First-principles data

[DD-PBE0 on HSE06 geometries] diamond cubic elemental silicon (Fd-3m), Cr_i–In_Si pair, charge +1, spin 2, about Cs symmetry, nucleus: Si with 4 Si at 2.32 to 2.36 Å, 4.84 Å from the atom with the most spin, mean of 2 alike (remark: the isotropic part lacks core polarization): ²⁹Si isotropic hyperfine coupling constant = -5.74 MHz, ²⁹Si dipolar hyperfine coupling T (A∥ = a_iso + 2T) = -0.36 MHz
[DD-PBE0 on HSE06 geometries] 3C-carborundum (F-43m), point defect Co_Si, 3C polytype, charge 0, spin 1/2, about Cs symmetry, nucleus: Si with 4 C at 1.88 to 1.90 Å, 3.08 Å from the atom with the most spin, mean of 2 alike, the lower in isotropic coupling's size of 2 such (remark: the isotropic part lacks core polarization): ²⁹Si isotropic hyperfine coupling constant = -6.07 MHz, ²⁹Si dipolar hyperfine coupling T (A∥ = a_iso + 2T) = -0.54 MHz